Simulation summary

bare Cu(111) versus amorphous SiO2 with 4.1 OH per nm², initial uptake of triisobutylaluminium with no inhibitor, precursor at 10 Pa
functional: transition-state theory on rev-vdW-DF2//r2SCAN+rVV10 (no better than guessing on published processes)
remark: this method missed its lab check on sticking probabilities; first steps on ideal surfaces, not a film's selectivity; one patch of a glass that a learned potential made; the slab has a lower form; this approach missed its lab check on selectivity; uptake on Cu(111) may be too high
log10 of the uptake rate on Cu(111) over that on SiO2 (150 °C): 0.0
log10 of the uptake rate on Cu(111) over that on SiO2 (250 °C): -0.5